Simulation summary

Crystal & Space group & System & Method & Result \\
\hline
As$_3$Ga$_4$In$_3$P$_4$ & R3m & -4.5% biaxial (0001) strain at constant perpendicular cell length & PBEsol & E$_{strain}$ 55.74 meV per atom; mean in-plane stress (negative in compression) -9.209 GPa \\
chalcopyrite AgGaTe$_2$ & - & uniaxially strained by -1% along [110] & PBEsol & E$_{strain}$ 0.508 meV per atom; σ (uniaxial, tension positive) -0.522 GPa \\
GePdTi & P$\bar{6}$2m & uniaxial ε_[1$\bar{1}$00] = +2%, ε$_⊥$ = 0 & PET-OMat-S (machine-learned potential) & E$_{strain}$ 4.040 meV per atom; σ (uniaxial, tension positive) 3.965 GPa \\
AgPd$_4$ & R$\bar{3}$m & uniaxially strained by -2% along [11$\bar{2}$0] & EAM (force field) & E$_{strain}$ 2.821 meV per atom; σ (uniaxial, tension positive) -3.144 GPa \\
AsCs$_2$F$_6$Rb & Fm$\bar{3}$m & +2.4% biaxial (110) strain at constant perpendicular cell length & MACE-MPA-0 (machine-learned potential) & E$_{strain}$ 4.693 meV per atom; mean in-plane stress (negative in compression) 1.290 GPa \\
Ba$_3$Ge$_4$ & Cmmm & -1.5% biaxial (001) strain at constant perpendicular cell length & PBEsol & E$_{strain}$ 3.452 meV per atom; mean in-plane stress (negative in compression) -1.311 GPa \\
stannite Cu2ZnGeSe4 & I-42m & +1% uniaxial strain along [110] & PET-OMAD-S (machine-learned potential) & E$_{strain}$ 0.464 meV per atom; σ (uniaxial, tension positive) 0.707 GPa \\
MgZn5S3Te3 & P3m1 & +0.75% uniaxial strain along [11-20] & PET-OMAD-S+D3(BJ) (machine-learned potential) & E$_{strain}$ 0.265 meV per atom; σ (uniaxial, tension positive) 0.491 GPa \\
LaO$_6$PtSb & P312 & -1.6% biaxial strain parallel to (10$\bar{1}$0) & PBEsol & E$_{strain}$ 4.222 meV per atom; mean in-plane stress (negative in compression) -3.029 GPa \\
Mo$_4$S$_3$Te$_5$ & Cm & sheared by +4.5% between the [001] and [010] axes & rVV10 & E$_{strain}$ 7.719 meV per atom; shear stress component 2.318 GPa \\
Ag$_3$Cu$_4$Pt & Pmm2 & +1.5% biaxial (100) strain at constant perpendicular cell length & MACE-MPA-0 (machine-learned potential) & E$_{strain}$ 4.939 meV per atom; mean in-plane stress (negative in compression) 3.403 GPa \\
Al$_2$LaO$_6$Y & Imm2 & uniaxially strained by +1.6% along [100] & PET-OMat-S (machine-learned potential) & E$_{strain}$ 2.515 meV per atom; σ (uniaxial, tension positive) 4.648 GPa \\